DFT results

| crystal | space group | functional | calculated bandgap energy [eV] |
|---|---|---|---|
| Zn$_{2}$GeSiP$_{4}$ | I$\bar{4}$ | r2SCAN0 | 2.7 |